{"formula": "Bi_4 adsorbed on pristine rutile TiO2(110)", "case": "putative global minimum, unreacted with the surface", "xc": "GGA-PBEsol", "remark": "the same calculation in r2SCAN+rVV10 missed its lab check; depends on the slab's thickness", "binding energy per atom against isolated adatoms (positive if bound) [eV]": 1.49, "energy to detach one atom as an isolated adatom [eV]": 1.89, "binding energy per atom against free atoms (positive if bound) [eV]": 2.53, "energy to split into adsorbed clusters of 2 and 2 atoms [eV]": 2.48}